Simulation summary

GGA-PBEsol gives the band of the symmetric Hf-N stretch of N bonded to two C and Hf (mixed with the rock of CH3 bonded to N; symmetric N-C stretch of CH3 bonded to N; one mode per cell) at the reacting site after the step Si-H* + Hf(NMe2)4 → Si-Hf(NMe2)3* + HNMe2 on Si0.5Ge0.5(100)-(2×1):H (one H bonded to each dimer atom) (1.2 nm² cell) (remark: not checked against measurements; one random arrangement of the alloy; the product may have lower forms; rough, from few k-points) an infrared band strength per cell, summed over the two in-plane axes of 0.6 km/mol.
rev-vdW-DF2 gives Al(CH3)3* on Al3Ti(110) (Al-terminated) with 8.6 Br per nm² pre-adsorbed (1.4 nm² cell) (remark: the surface itself rearranges; the layer rearranges into a lower form than its reference; an adsorbed state may be short-lived; it may split as it lands; the layer has a lower arrangement that the search missed; may include a further rebuilding of the surface) a net Bader charge of the adsorbate of -0.01 e, a work function shift upon adsorption of 0.21 eV and a highest-frequency harmonic mode of the adsorbate of 2999 cm^-1.
HSE06-D3(BJ)//r²SCAN+rVV10 predicts that the etch step (*O)SiF3 + H(g) → *OH + SiF3(g) (H• breaking the last Si-O back bond, from the O side; once the site has reacted with 1 HF) on amorphous SiO2 with 4.1 F per nm² (at a site with one Si that starts bonded to F at 1.56, F at 1.57, F at 1.57 and O at 1.61 Å, whose 1.61 Å bond breaks, 1.45 nm² cell) (remark: one edge is a state of the slab's back; one patch of a glass that a learned potential made; one site of one small amorphous model; the surface is metastable, as it has a lower form) has a theoretical thin-slab bandgap (before the etch step, surface states included) of 7.62 eV, a highest occupied level of the slab relative to the vacuum level before reaction of -9.85 eV, a lowest unoccupied level of the slab relative to the vacuum level before reaction of -2.23 eV, a theoretical E_LUMO − E_HOMO of the reacted thin slab (surface states counted, any gas product removed) of 7.56 eV, a position of the slab's highest occupied electronic level after the step and loss of any gaseous product (vacuum level set to zero) of -9.90 eV and a position of the slab's lowest empty electronic level after the step and loss of any gaseous product (vacuum level set to zero) of -2.33 eV.
PBEsol at r²SCAN's lattice gives a sulfur atom occupying an arsenic lattice site neighboring a nitrogen atom occupying an arsenic lattice site in zinc-blende gallium arsenide (charge +1, Cs symmetry) (remark: the cell may be too small) a mean bond length d_N–Ga from the defect N to its 4 nearest Ga atoms (64-atom host supercell, 1×1×1 k-mesh) of 2.073 Å and a mean bond length d_S–Ga from the defect S to its 3 nearest Ga atoms (64-atom host supercell, 1×1×1 k-mesh) of 2.471 Å.